Hf(NMe2)4 adsorbed on a free monolayer of MoSe2, molecular adsorption, coverage 0.66 nm⁻²
functional: HSE06-D3//r2SCAN+rVV10
remark: not checked against measurements
E_ad (negative values indicate attraction to the surface): -1.10 eV

InAl3As4 (P-43m), Cd on In's site, an ordered alloy
functional: DD-RSH-CAM
remark: this method missed its lab check
q_max (stable charge states): 0.00 e
lowest stable charge state q: -1 e

monoclinic ZrO2 (P21/c), Ga on Zr's site, net spin 1 μB at charge 0 and 0 μB at charge -1
functional: HISS
remark: the same atoms are lower as another defect; the carrier changes its orbital on the way; such barriers missed their lab check, and real ones can be far lower
electron capture barrier from Marcus theory (initial charge state 0): 1.62 eV

Ni3Al (Pm-3m), N migration by the interstitial mechanism, at the highest saddle for diffusion in three dimensions, N next to 3 Ni and 1 Al
functional: DFT (r2SCAN)
remark: run without spin, though r2SCAN would give the crystal moments
energy ħω of the lower of the two N modes transverse to the diffusion path (frozen lattice): 74 meV
upper local-mode energy ħω_⊥ of nitrogen transverse to the path (frozen host): 99 meV

WC (No. 187), La dissolved, element-rich limits at μ_i = μ_i(pure element) or where a vacancy formation energy reaches zero, other compounds neglected
functional: RPBE on r2SCAN geometries
remark: the same calculation in r2SCAN missed its lab check; may not be converged with the cell's size; this route is in doubt
Q (V_W mechanism, equilibrium, W-rich, from the most stable site): 8.48 eV
equilibrium activation energy Q for diffusion via W vacancies in the C-rich limit, measured from its lowest-energy site: 8.08 eV

amorphous In-Zn-O with In:Zn = 1:3, O atom (bonded to 2 In and 2 Zn; to 3 In and 1 Zn without the defect; 3.77 Å from the defect) at interstitial H (charge -1; as a hydroxyl; nearest metals Zn at 2.3 Å, Zn at 2.4 Å, Zn at 2.4 Å, In at 2.7 Å and Zn at 2.8 Å)
functional: LAK on r2SCAN geometries
remark: such values missed their lab check; a learned potential made the glass; it may ionize in a larger cell; metals trap two of the electrons, and in HSE06 such forms are almost never as stable as charge +1; includes a lasting rearrangement of the glass
¹⁷O QCC (C_Q): -3.12 MHz

monoclinic Ga2O3, point defect Zn_{Ga}, Ga site with O coordination number 4 and average bond distance 1.84 Å, supercell moment 1 μB for charge 0, 0 μB for charge -1, metastable atomic arrangement for charge -1
functional: HISS
remark: such values missed their lab check
photoluminescence linewidth at 0 K for recombination of a conduction-band electron with the defect in charge state 0: 0.60 eV

the reaction AlH(CH3)2* → Al(CH3)2* + H* on Al/Ni-terminated NiAl(110) precovered with 3.0 (EtCp) per nm², 1.64 nm² cell
functional: r2SCAN+rVV10//rev-vdW-DF2
remark: the same calculation in rev-vdW-DF2 missed its lab check on clean surfaces' barriers; the layer rearranges into a higher form than its reference, and a lower one may exist; the clean surface's cell may differ in width
E_TS(covered) − E_TS(clean), both relative to the gas phase: 0.69 eV

intermediate in the aqueous oxidation of the Ge-Si bond of Ge(OH)3-SiH3 (a cluster model of SiGe) by peracetic acid, 3 further explicit waters, etchant at 1 mol/L, multistep oxidation; at this point: with the bond broken and nothing in its place
functional: ωB97M-V/SMD//B3LYP-D4
charge of the central Ge in Knizia's intrinsic atomic orbital scheme: 0.86 e
intrinsic atomic orbital (IAO) charge of the departing silicon: 1.01 e

N_O defect in a-Ga-Zn-O (Ga/Zn = 1/1), charge -1, as a nitride ion, with N bonded to Ga at 1.83 Å, Ga at 1.83 Å, Zn at 1.88 Å
functional: DFT (r2SCAN)
remark: a learned potential made the glass
highest harmonic LVM wavenumber of the defect in a rigid host: 776 cm⁻¹
Bader effective charge of that N: -1.63 e

beta-SiC, C_{Si}–N_{C} center, lowest-energy configuration for each charge state
functional: hybrid DFT (HSE06)
remark: not checked against measurements
(+1/0) charge transition level above the VBM at -1.5% hydrostatic volume change: 1.777 eV
(+1/0) charge transition level above the VBM at +1.5% hydrostatic volume change: 1.729 eV
ε(+1/0) − E_VBM at -2% (001) biaxial strain, lowest-energy orientation: 1.709 eV
ε(+1/0) − E_VBM at +2% (001) biaxial strain, lowest-energy orientation: 1.561 eV
ε(+1/0) − E_VBM for the lowest-energy orientation under [110] uniaxial stress at -1% strain: 1.681 eV
ε(+1/0) − E_VBM for the lowest-energy orientation under [110] uniaxial stress at +1% strain: 1.689 eV

Ge(111), with one F on each top Ge atom, etch step Cl2(g) → Cl (on its neighbour Ge) + Cl (on the site's own Ge), with the surface's Ge-Ge (the named bond) parted (the first reaction of Cl2 near the Ge-Ge back bond of (*Ge)2GeF2; once the site has reacted with 1 F2), 1.25 nm² cell
functional: transition-state theory on rev-vdW-DF2//r2SCAN+rVV10
remark: r2SCAN+rVV10 missed its lab check on barriers; an adsorbed atom starts beneath the surface; another bond may react more easily
log10 of the rate per vacant site in s⁻¹ for barrier crossing from the gas phase, 1 Torr and 25 °C: -3.8
log10 of the rate per vacant site in s⁻¹ for barrier crossing from the gas phase, 1 Torr and 250 °C: -1.1
log10 of the rate per vacant site in s⁻¹ for barrier crossing from the gas phase, 1 Torr and 600 °C: 0.4
log10(k/s⁻¹) from the adsorbed state at 25 °C: 3.8
log10(k/s⁻¹) from the adsorbed state at 250 °C: 7.4

Si2CN4 (No. 41), point defect W_{C}
functional: DFT (r2SCAN)
nearest-neighbour distance d_NN of W (neighbour: N), charge -1: 1.78 Å
W displacement from the ideal lattice site, charge state -1: 1.23 Å
nearest-neighbour distance d_NN of W (neighbour: N), charge -2: 1.78 Å
W displacement from the ideal lattice site, charge state -2: 1.30 Å
nearest-neighbour distance d_NN of W (neighbour: N), charge -3: 1.79 Å
W displacement from the ideal lattice site, charge state -3: 1.27 Å

amorphous Ga-Zn oxide (Ga:Zn = 5:1), O atom (bonded to 3 Ga; 2.79 Å from the defect) (the higher in coupling of 2 such) at an O vacancy holding one H (charge +1; as H on metal; the missing O was bonded to 3 Ga; nearest metals Ga at 1.7 Å, Ga at 2.3 Å, Ga at 2.5 Å, Ga at 2.9 Å and Ga at 3.3 Å)
functional: LAK on r2SCAN geometries
remark: such values missed their lab check; a learned potential made the glass
¹⁷O QCC (C_Q): 5.80 MHz

a free-standing (010) film of 10 cation layers cut from θ (C2/m) Al2O3, indexed on a 11.8 × 2.9 × 5.6 Å cell, with 3 H2O taken up on each face per 64 Å² cell
functional: r2SCAN+rVV10
remark: not checked against measurements
average surface M–O_2c bond length: 1.76 Å
average net atomic charge (Bader) of surface oxygen with 2 cation neighbors: -1.61 e
average surface M–O_3c bond length: 1.83 Å
average net atomic charge (Bader) of surface oxygen with 3 cation neighbors: -1.65 e
average M–OH bond length for surface OH coordinated to 1 cation: 1.73 Å
mean net Bader charge of OH attached to 1 cation at the surface: -0.81 e

acid hydrolysis of the Si–O bond in the SiO2 cluster model Si(OH)3-OSi(OH)2F by aqueous H3O⁺, extra explicit waters: 3, etchant: 1 M, mechanism: associative
functional: PBE0-D3(BJ)/SMD//B3LYP-D4
remark: this method missed its lab check; a structure keeps a stray imaginary mode; probably too high, as the hydronium must stay beside the bond
G(TS3, Si-O breaking + H transfer) − G(separated reactants) at 25 °C: 89.7 kJ mol⁻¹